Simulation summary

formula; symmetry; system; theory; remark; result
gaseous In(NCO); -; name: (isocyanato)indium; ωB97X-D3(BJ); -; In-N distance 2.108 Å
amorphous HfO2 surface with an OH density of 6.7 nm⁻²; -; "reaction [C4H9S]* + Hf(NEtMe)4 → NEtMe* + [C4H9S]Hf(NEtMe)3 (Hf(NEtMe)4 = tetrakis(ethylmethylamido)hafnium) at a full inhibitor layer of butanethiol (bound by BuSH + OH* → C4H9S* + H2O; 3.3 per nm²), 1.19 nm² slab cell, gas phase at 10 Pa"; transition-state theory on r2SCAN+rVV10; "not checked against measurements; from a constrained structure, not a true saddle; one patch of a glass that a learned potential made; with estimated vibrations"; "log10 of the net rate per site in s⁻¹, ignoring competing reactions (150 °C) -10.2; log10 of the net rate per site in s⁻¹, ignoring competing reactions (250 °C) -9.6; log10 of the net rate per site in s⁻¹, ignoring competing reactions (350 °C) -9.2"
(101)-oriented α-cristobalite SiO2 with 4.9 × 10¹⁴ single ≡Si-OH groups per cm²; -; ordered monolayer of the silanetriol C12H28O3Si (O-H* + R-Si(OH)3 → O-Si(OH)2R* + H2O, R = dodecyl), 2.45 × 10¹⁴ molecules/cm², 1 per cell; rev-vdW-DF2; "this kind of calculation missed its lab check; such tilts were far too large; the silanes aren't cross-linked"; tilt of the tails from the surface normal 63 degrees
the gas-phase reaction TiCl3(OH) → TiCl2(OH) + Cl; -; -; ωB97M-V//PBE0-D3(BJ); -; "bond dissociation enthalpy at 298 K 360.8 kJ/mol; Gibbs energy of reaction at 298 K and 1 bar 320 kJ/mol; Gibbs energy of reaction at 500 K and 1 bar 293 kJ/mol; Gibbs energy of reaction at 700 K and 1 bar 266 kJ/mol"
Ir; Fm-3m; Al-H pair (Al on Ir's site and interstitial H), 108-site supercell, 4.30 Å apart, sharing 1 host neighbour, H beside 6 Ir; DFT (r2SCAN); -; "change in the relaxation volume on pairing 0.0 Å³; largest displacement of a host atom 0.06 Å; Bader charge of Al 2.24 e; shortest Al-Ir distance 2.68 Å; displacement of Al off the lattice site 0.01 Å; Bader charge of H 0.00 e"
reaction vtms* → Si(CH3)2(CHCH2)* + CH3* on Cu(111); -; vtms: vinyltrimethylsilane, SiC5H12; harmonic transition-state theory on rev-vdW-DF2; this method missed its lab check on barriers; "log10 of the forward rate constant in s⁻¹ (200 °C) -2.9; log10 of the forward rate constant in s⁻¹ (300 °C) -0.3; log10 of the forward rate constant in s⁻¹ (400 °C) 1.5; log10 of the backward rate constant in s⁻¹ (300 °C, per site at unit coverages) 2.6; log10 of the reaction probability per collision from the gas (300 °C) -12.8"
wurtzite zinc monoxide; -; silicon atom occupying a zinc lattice site (SiZn); hybrid DFT (HSE06); -; "distance from the Si atom to its nearest neighbour, O (charge +2) 1.66 Å; displacement of the Si atom from the lattice site (charge +2) 0.01 Å"
sapphire (aluminum(III) oxide); -; interstitial aluminum (Al_i), charge -2, spin 1/2, about C3 symmetry, nucleus: O with 4 Al at 1.85 to 1.94 Å, 1.89 Å from the atom with the most spin, mean of 3 alike; hybrid DFT (HSE06); the state is in doubt; net p spin on the atom (in its PAW sphere) 0.031 electrons
CH3CCH(ads) → CH2CCH(ads) + H(ads) on Al-terminated RuAl(100); -; -; optB88-vdW//rev-vdW-DF2; "not checked against measurements; the program warned about an electronic state"; reaction energy (each species adsorbed separately) 0.10 eV
layered hexagonal phase of GaN containing strontium at 8.33% and zirconium at 8.33% of the cation sites, constrained to stay flat; -; 0 GPa, Ga40Sr4Zr4N48 quasirandom supercell, single configuration; DFT (r2SCAN); not checked against measurements; energy relative to the wurtzite phase 389.1 meV per formula unit
gas-phase reaction GeH3(SiH3) → GeH2(SiH3) + H; -; -; PBE0-D3(BJ); -; "Ge-H distance to the leaving ligand in the reactant 1.529 Å; total Wiberg-Mayer bond order to the leaving ligand 0.97; relaxed force constant of the bond that breaks 266 N/m; Bader charge on the leaving ligand in the reactant -0.34 e; electronic dissociation energy to unrelaxed fragments 349 kJ/mol"
amorphous Ga-Zn oxide (Ga:Zn = 5:1); -; "O atom (bonded to 1 Ga and 3 Zn; 3.81 Å from the defect) at interstitial H (charge -1; as H on metal; nearest metals Ga at 1.6 Å, Ga at 2.4 Å, Ga at 2.9 Å, Ga at 3.0 Å and Zn at 3.1 Å)"; HSE06 on r2SCAN geometries; "such values missed their lab check; a learned potential made the glass; usually not the lowest form at this charge"; quadrupole coupling C_Q of ¹⁷O 2.96 MHz
hexagonal gallium mononitride; -; gold atom occupying a gallium lattice site (AuGa), total magnetization (μB): 2 for q = 0, 1 for q = -1; DFT (r2SCAN); -; "mass-weighted displacement ΔQ between the charge states (0/-1) 2.49 amu^½ Å; largest displacement of an atom between the charge states (0/-1) 0.15 Å"
elementary step CH2CHCHCHO* + O* → CH2CHCHCO* + OH* on Ru(0001); -; -; harmonic transition-state theory on r2SCAN+rVV10//rev-vdW-DF2; the same calculation in rev-vdW-DF2 missed its lab check on barriers; "log10 of the forward rate constant in s⁻¹ (200 °C, per site at unit coverages) -1.9; log10 of the forward rate constant in s⁻¹ (300 °C, per site at unit coverages) 0.7; log10 of the forward rate constant in s⁻¹ (400 °C, per site at unit coverages) 2.6; log10 of the backward rate constant in s⁻¹ (300 °C, per site at unit coverages) 4.2"
TlCuSe2; I-42d; r2SCAN structure; r2SCAN + Boltzmann transport with a constant mean free path; "this method missed its lab check; its Fermi surface is small, so slight doping could change this greatly; it has a gap, or nearly one, in some functional, so may be no metal"; "apparent carrier density from the size of the mean Hall coefficient at 295 K 0.00521 ×10²² cm⁻³; Hall mobility at 295 K per nm of mean free path 6.99 cm²/(V s)"
FSG (SiOF) with 7 at.% F (modeled as Si36F8O68); -; one Ar atom, energetically preferred site in one glass model, centered 3.44 Å from the nearest atom of the unperturbed network, closest approach Ar–O at 3.45 Å, guest at rest; r2SCAN+rVV10; the glass is a bond-switching model; "Bader charge of Ar 0.00 e; largest displacement of an atom of the glass 0.03 Å; strain energy of the glass 0.00 eV"
parallel-aligned WS2 bilayer with the top layer shifted halfway from AbA BcB to AbA CaC stacking; -; P⊥ = 2 GPa, sites bottom → top, anions uppercase; rev-vdW-DF2; "not checked against measurements; sensitive to the choice of valence shells"; "energy (enthalpy) relative to AbA BcB stacking 27.05 meV per unit cell; interlayer spacing between the facing atomic planes 2.958 Å"
Mo; Im-3m; Mn on Mo's site at the 1/2⟨111⟩ screw dislocation, Burgers vector 1/2⟨111⟩, line along ⟨111⟩, one defect per 8.1 Å of line; DFT-PBEsol; -; "distance from Mn to its nearest atom (in the bulk) 2.7 Å; Löwdin charge of Mn (in the bulk) 0.42 e; Hirshfeld moment of Mn (in the bulk) 2.09 μB"
3C-SiC; F-43m; O on C's site next to P on Si's site, in its lowest form at each charge; DD-r2SCAN; not checked against measurements; "relaxation volume (charge +1, Fermi level at the valence band top) 0.4 Å³; relaxation volume (charge +1, Fermi level at the conduction band bottom) 0.1 Å³; slope of the formation energy with tensile biaxial strain in the (001) plane (charge +1, Fermi level at the valence band top) -9 meV/%; slope of the formation energy with tensile strain under uniaxial stress along [110] (charge +1, Fermi level at the valence band top, minimum over orientations) -94 meV/%; slope of the formation energy with tensile strain under uniaxial stress along [110] (charge +1, Fermi level at the valence band top, maximum over orientations) 85 meV/%"
aqueous-phase scission of the silicon–oxygen bond in Si(OH)F2-OSi(OH)3 (a molecular model for SiO2) by the HF2⁻ ion; -; associative attack at 1 molar etchant, with 3 more water molecules included explicitly; PBE0-D3(BJ)/SMD//B3LYP-D4; "this method missed its lab check; in ωB97M-V/SMD it lies below a neighboring minimum, so is no barrier from that side"; "Gibbs energy of the third transition state relative to the separated reactants (H transfer, 25 °C) 2.5 kJ/mol; Gibbs energy of the fourth transition state relative to the separated reactants (Si-O breaks, 25 °C) 1.2 kJ/mol"
borophosphosilicate glass (BPSG) with 3 B and 2 P atoms per 14 Si atoms (Si28B6P4O75 cell); -; reaction B-O + HF → B-F + H-O of one molecule with one B-O bond, attack on B with 3 O ligands, at one bond of length 1.36 Å selected for a low TS, leaving O attached to 1 B and 1 Si at 139° relative to the bond; r2SCAN on r2SCAN+rVV10 geometries; "not checked against measurements; the glass is a bond-switching model"; energy of the molecule beside the bond before it reacts (relative to the free gas and the empty glass) -0.34 eV
aqueous cleavage of the Ge-O bond of GeH(GeH3)2-OH (a cluster model of germanium) by HF2⁻; -; associative attack at 1 molar etchant, with 3 more water molecules included explicitly; B3LYP-D4/C-PCM; this method missed its lab check; Gibbs energy rise at 25 °C (between the two points that set ωB97M-V's barrier) 53.1 kJ/mol
amorphous mixed oxide of indium, gallium and zinc in the atomic proportions 1:1:2; -; "H atom (neighbours Ga at 1.62 Å (which has 3 O), Ga at 1.78 Å (4 O); nearest O at 2.48 and 2.50 Å) at an O vacancy holding one H (charge -1; as H on metal; the missing O was bonded to 2 Ga and 1 Zn; nearest metals In at 1.8 Å, Zn at 2.1 Å, Ga at 2.7 Å, In at 3.0 Å and Ga at 3.1 Å)"; HSE06 on r2SCAN geometries; "such values missed their lab check, which had only other elements; a learned potential made the glass; it may ionize in a larger cell; metals trap two of the electrons, and in HSE06 such forms are almost never as stable as charge +1"; "quadrupole coupling C_Q of ²H 0.084 MHz; field-gradient asymmetry η 0.22"
the second intermediate in the aqueous oxidation of the Si-Ge bond of SiH2(OH)-GeH3 (a cluster model of SiGe) by H2O2; -; "3 further explicit waters, etchant at 1 mol/L, multistep oxidation; at this point: adduct"; ωB97M-V/SMD//B3LYP-D4; -; "Si-Ge Wiberg bond order (bond to the leaving group) 0.96; intrinsic atomic orbital charge on the central Si 0.84 e; intrinsic atomic orbital charge on the leaving Ge 0.19 e"
SnZnBa; P6_3/mmc; structure optimized with r2SCAN; r2SCAN + Boltzmann transport with a constant mean free path; "this method missed its lab check; the mean Hall coefficient's sign depends on the scattering that is assumed; the bands' parts of the mean Hall coefficient nearly cancel, so unequal scattering could change even its sign; so anisotropic that a polycrystal's value can lie far from the mean"; "ordinary weak-field Hall coefficient at 295 K (negative if electron-like) (field along a) -39.6 ×10⁻¹⁰ m³/C; ordinary weak-field Hall coefficient at 295 K (negative if electron-like) (field along c) 16.6 ×10⁻¹⁰ m³/C; ordinary weak-field Hall coefficient at 295 K (negative if electron-like) (averaged over directions) -20.8 ×10⁻¹⁰ m³/C"
gas-phase reaction SnH3(OMe) → SnH3 + OMe; -; -; a collision-limit estimate on ωB97M(2)//PBE0-D3(BJ); not checked against measurements; "log10 of an upper bound on the high-pressure rate constant in s⁻¹ (200 °C) -18.0; log10 of an upper bound on the high-pressure rate constant in s⁻¹ (300 °C) -11.8; log10 of an upper bound on the high-pressure rate constant in s⁻¹ (400 °C) -7.4"
amorphous mixed oxide of indium, gallium and zinc in the atomic proportions 3:2:1; -; "O atom (bonded to 2 In, 1 Ga and 1 Zn; 2.69 Å from the defect) at interstitial H (charge +1; as a hydroxyl; nearest metals Ga at 2.4 Å, In at 2.6 Å, In at 2.9 Å, In at 2.9 Å and In at 3.1 Å)"; LAK on r2SCAN geometries; "such values missed their lab check; a learned potential made the glass; includes a lasting rearrangement of the glass; the sign means little, as η is near 1"; quadrupole coupling C_Q of ¹⁷O -2.48 MHz
gas-phase DEA reaction POBr2 + e⁻ → PBr2 + O⁻; -; -; r2SCAN-D4//ωB97X-D3(BJ); not checked against measurements; thermochemical threshold energy at 0 K 3.53 eV
the gas-phase reaction SiCl(CH3)3 → SiCl(CH2)(CH3)2 + H; -; -; a collision-limit estimate on ωB97M-V//PBE0-D3(BJ) with Lindemann falloff; not checked against measurements; log10 of an upper bound on the rate constant in s⁻¹ (300 °C, in 100 Pa of N2) -21.3
amorphous mixed oxide of indium, gallium and zinc in the atomic proportions 3:1:2; -; "Zn atom (bonded to 3 O; to 4 O without the defect; 2.37 Å from the defect) at an O vacancy (charge 0; the missing O was bonded to 1 In, 1 Ga and 2 Zn; nearest metals Ga at 1.8 Å, Zn at 1.9 Å, Zn at 2.4 Å, In at 2.5 Å and In at 3.4 Å)"; LAK on r2SCAN geometries; "such values missed their lab check; a learned potential made the glass"; quadrupole coupling C_Q of ⁶⁷Zn 51.0 MHz
solid Zn2(C7H12NS2)4 (C7H12NS2 has SMILES CC1CCN(C(=S)[S-])CC1); -; crystalline molecular solid, P-1 symmetry, primitive-cell Z = 1; rev-vdW-DF2; -; "mean Zn-S bond length 2.366 Å; shortest intermolecular S-H contact 2.77 Å; shortest intermolecular H-H contact 2.12 Å; shortest intermolecular S-C contact 3.51 Å; shortest intermolecular Zn-C contact 4.27 Å"
C6H12NO4⁻(aq); -; "singlet, protonated at alcohol O ×2; ligand, in any protonation state: bicinate"; ωB97M-V/SMD//B3LYP-D4 with 12 explicit outer waters; -; mean total intrinsic atomic orbital charge on the outer waters -0.49 e